SiGeO4 [P1, No. 1], P1 order with 50% unlike pairs | GGA-PBEsol | formation enthalpy: -2.28 eV/atom
RuNiGe2 [P21, No. 4] | GGA-PBE | formation enthalpy: -0.27 eV/atom
Al2AsSb [P3m1, No. 156] | PET-MAD-S 1.6 (machine-learned potential) | formation enthalpy: -0.39 eV/atom
SrSiSb [R3, No. 146] | TPSS (remark: doubtful: it includes the strain energy of another functional's geometry) | formation enthalpy: -0.37 eV/atom
Sr2ZrNbO6 [P4/mmm], started as P4mm | SCAN (remark: doubtful: it includes the strain energy of another functional's geometry) | formation enthalpy: -3.38 eV/atom
Sn3GeO4 [Cm, No. 8] | GGA-PBEsol (remark: doubtful: it includes the strain energy of another functional's geometry) | formation enthalpy: -1.14 eV/atom
W2MoTiSi5 [Cm] | PET-MAD-S 1.6 (machine-learned potential) | formation enthalpy: -0.31 eV/atom
Ti2WVO8 [Cmmm] | WC (remark: not the ground state) | formation enthalpy: -2.84 eV/atom
Zn4Se3Te [P3m1, No. 156] | SevenNet-0 (machine-learned potential) | formation enthalpy: -0.65 eV/atom
TaNbO5 [I4mm] | RPBE (remark: doubtful: it includes the strain energy of another functional's geometry) | formation enthalpy: -2.55 eV/atom
HfTaTe4 [P2/m, No. 10] | PET-OMat-S (machine-learned potential) (remark: doubtful: it includes the strain energy of another functional's geometry) | formation enthalpy: -0.56 eV/atom
CrSe2, sheet | GGA-PBEsol (remark: not the ground state) | formation enthalpy: -0.39 eV/atom
LaCrSeO6 [P-31c] | PBE+U | formation enthalpy: -2.33 eV/atom
Ga6P3As2Sb [Cm, No. 8] | GGA-PBE (remark: doubtful: it includes the strain energy of another functional's geometry) | formation enthalpy: -0.30 eV/atom
BaSrSn2S6 [Imm2, No. 44] | MACE-MPA-0 (machine-learned potential) | formation enthalpy: -0.98 eV/atom
KAu4In6 [P-6m2, No. 187] | LDA (remark: doubtful: it includes the strain energy of another functional's geometry) | formation enthalpy: -0.29 eV/atom
4H-ZnS, started as P63mc (form 2) | MACE-MPA-0+D3(BJ) (machine-learned potential) | formation enthalpy: -0.87 eV/atom [expt.: ZnS (sphalerite, F-43m): formation enthalpy -202.9 kJ/mol (298 K)]
Na3SbAs2Cl2 [Fmm2, No. 42] | PBEsol+D3(BJ) (remark: doubtful: it includes the strain energy of another functional's geometry) | formation enthalpy: -0.72 eV/atom
Chevrel-phase Mo6AgS8 | LDA | formation enthalpy: -0.88 eV/atom
Pb2ScTaS6 [C2/m, No. 12] | SevenNet-l3i5 (machine-learned potential) | formation enthalpy: -0.96 eV/atom
Ni2OSCl2 [Pmm2, No. 25] | revTPSS (remark: doubtful: it includes the strain energy of another functional's geometry) | formation enthalpy: -0.41 eV/atom
antifluorite Cu2Te | AM05 | formation enthalpy: 0.30 eV/atom [expt.: Cu2Te (hexagonal, P6/mmm): formation enthalpy -41.8 kJ/mol, or -0.144 eV/atom (298 K)]
Hf2NiZn3 [P63/mmc] | GGA-PBE | formation enthalpy: -0.27 eV/atom
NiCuGe2 [Pnnm, No. 58] | GGA-PBE | formation enthalpy: -0.05 eV/atom
Hf3Nb2Se8Te2 [P3m1, No. 156] | PBE+D3(BJ) | formation enthalpy: -0.99 eV/atom
CuReS2Se2 [P3m1, No. 156] | rev-vdW-DF2 | formation enthalpy: -0.04 eV/atom
B5N2Sb3 [Imm2] | GGA-PBE | formation enthalpy: 0.52 eV/atom
Si4C3Ge [Amm2, No. 38] | GGA-PBEsol | formation enthalpy: 0.18 eV/atom
In3GaS4 [Pm, No. 6] | LDA (remark: doubtful: it includes the strain energy of another functional's geometry) | formation enthalpy: -0.62 eV/atom
Ge2N2O [Cmc21, No. 36] | GGA-PBEsol (remark: doubtful) | formation enthalpy: -0.62 eV/atom
ScIn2AlO6 [R3, No. 146] | r²SCAN | formation enthalpy: -2.65 eV/atom
Cs4RbF5 [C2/m, No. 12] | GGA-PBE | formation enthalpy: -2.63 eV/atom